Within HSE06-D3(BJ)//r2SCAN+rVV10, the reaction Zr(CH3COO)2* + F* + CH3COOH(g) → Zr(CH3COO)3* + HF(g) at a top Zr atom (originally bonded to 6 F; already out on the surface, 6.4 Å from its lattice site) on fluorinated m-ZrO2(-111), F areal density 18.0 × 10¹⁴ cm⁻² (in a rebuilt form of the surface, 1.33 nm² cell) (remark: not checked against measurements; includes a rearrangement of the surface; the surface has many rebuilt forms, and lower ones may exist; the surface is metastable, as it has a lower form) is found to have an energy of reaction for ligand uptake of -0.63 eV. The reaction Al(CH3COO)* + F* + CH3COOH(g) → Al(CH3COO)2* + HF(g) at the added Al atom (originally bonded to 5 F) on α-AlF3 (01-12) surface with one additional AlF3 unit on it (1.92 nm² cell) was studied in RPBE//r2SCAN+rVV10 (remark: not checked against measurements; a state may be metastable), where its energy of reaction for ligand uptake equals -0.28 eV. Within HSE06-D3(BJ)//r2SCAN+rVV10, the reaction Mg* + F* + NH3(g) → Mg(NH2)* + HF(g) at a top Mg atom (originally bonded to 5 F) on MgF2(110) slab (1.58 nm² cell) (remark: not checked against measurements; a state may be metastable) is found to have an energy of reaction for ligand uptake of 1.77 eV. Within RPBE//r2SCAN+rVV10, the reaction Si(Me2amd)* + H(Me2amd)(g) → Si(Me2amd)2* + H* (on O) (Me2amd = N,N'-dimethylacetamidinate) at a top Si atom (originally bonded to 4 O) on a-SiO2 with free OH at 1.4 per nm² (1.45 nm² cell) (remark: not checked against measurements; a state may be metastable; another Si also takes a fifth neighbour, which the equation doesn't show; one patch of a glass that a learned potential made; the site is in a strained three-membered ring; the surface is metastable, as it has a lower form) is found to have an energy of reaction for ligand uptake of 0.00 eV. The reaction Hf* + F* + Si(CH3)3(OCH3)(g) → Hf(OCH3)* + SiF(CH3)3(g) at the added Hf atom (originally bonded to 6 F) on HfF4(100) with one added HfF4 unit (1.52 nm² cell) was studied in RPBE//r2SCAN+rVV10 (remark: not checked against measurements), where its energy of reaction for ligand uptake equals 0.23 eV. The reaction Mn* + Cl* + CH3OH(g) → Mn(OCH3)* + HCl(g) at a top Mn atom (originally bonded to 5 Cl) on MnCl2(10-14) (1.58 nm² cell) was studied in ωB97M-V//r2SCAN+rVV10 (remark: not checked against measurements), where its energy of reaction for ligand uptake equals 0.46 eV. Within RPBE//r2SCAN+rVV10, the reaction Sc(CF3COO)* + F* + CF3COOH(g) → Sc(CF3COO)2* + HF(g) at a top Sc atom (originally bonded to 5 F) on ScF3(100) at its fivefold site (1.62 nm² cell) (remark: not checked against measurements; a state may be metastable; includes a rearrangement of the surface) is found to have an energy of reaction for ligand uptake of 0.82 eV. Within HSE06-D3(BJ)//r2SCAN+rVV10, the reaction Fe(hfac)2* + Hhfac(g) → Fe(hfac)3* + H* (on O) at a top Fe atom (originally bonded to 5 O) on Fe2O3(01-12) (α phase, bare surface) (1.35 nm² cell) (remark: not checked against measurements; a state may be metastable; crowded by its periodic images) is found to have an energy of reaction for ligand uptake of -1.72 eV. Within ωB97M-V//r2SCAN+rVV10, the reaction Hf(NH2)2* + Cl* + NH3(g) → Hf(NH2)3* + HCl(g) at a top Hf atom (originally bonded to 4 O and 3 Cl) on chlorinated m-HfO2(-111), Cl areal density 9.2 × 10¹⁴ cm⁻² (1.31 nm² cell) (remark: not checked against measurements; includes the strain of a crowded layer; may include a rearrangement of the surface) is found to have an energy of reaction for ligand uptake of 0.27 eV. The reaction CuCl(PMe3)* + PMe3(g) → CuCl(PMe3)2* at a top Cu atom (originally bonded to 1 O) on bare Cu2O(111) surface (1.24 nm² cell) was studied in HSE06-D3(BJ)//r2SCAN+rVV10 (remark: not checked against measurements; a state may be metastable; its electronic state is in doubt), where its energy of reaction for ligand uptake equals -1.23 eV. The reaction Sn* + F* + NH3(g) → Sn(NH2)* + HF(g) at a top Sn atom (originally bonded to 6 F) on SnF4(001) slab (1.65 nm² cell) was studied in HSE06-D3(BJ)//r2SCAN+rVV10 (remark: not checked against measurements), where its energy of reaction for ligand uptake equals -0.04 eV. Within RPBE//r2SCAN+rVV10, the reaction HfI2* + F* + HI(g) → HfI3* + HF(g) at a top Hf atom (originally bonded to 6 F) on HfOF2 in amorphous form (1.39 nm² cell) (remark: not checked against measurements; a state may be metastable; one site of one small amorphous model) is found to have an energy of reaction for ligand uptake of 0.33 eV.